First-principles data

At the r2SCAN with a full core hole level, an O atom (of a hydroxyl; neighbours In at 2.15 Å (which has 6 O), In at 2.25 Å (6 O), In at 2.51 Å (6 O); H at 0.991 Å; 0.99 Å from the defect) at interstitial H (charge +1; as a hydroxyl; nearest metals In at 2.5 Å, In at 2.7 Å, Ga at 2.7 Å, Ga at 2.9 Å and In at 3.1 Å) in am-InGaZnO₄ (remark: such values missed their lab check; a learned potential made the glass) shows a change in oxygen K-edge X-ray absorption onset energy from that of the same atom without the defect of 2.20 eV and an O K-edge NEXAFS centroid shift referenced to the same atom without the defect of 1.08 eV.